Simulation summary

Task: estimate the ωB97M-V/SMD//B3LYP-D4 result for the aqueous cleavage of the Si-O bond of SiF3-OAl(OH)3⁻ (a cluster model of a silicate of Al) by HF with H3O⁺ (3 extra explicit H2O, [preassociated etchant] = 1 M, associative mechanism) (remark: this method missed its lab check; includes the metal's uptake of water; the metal may hold too few waters; forms with a further bridge, which can be much lower, were left out).
Answer: electronic energy ΔE of the third reaction intermediate (adduct) measured from the separated reactants -147.1 kJ mol⁻¹, electronic energy of the fourth saddle point (hydrogen transfer) measured from the separated-reactant limit -145.8 kJ mol⁻¹, ΔE(INT4, adduct) vs. separated reactants -167.5 kJ mol⁻¹, electronic energy change from the separated reactants to the fifth transition state (silicon–oxygen bond cleavage) -120.9 kJ mol⁻¹ and electronic energy of the post-reactive complex measured from the reactants at infinite separation -115.1 kJ mol⁻¹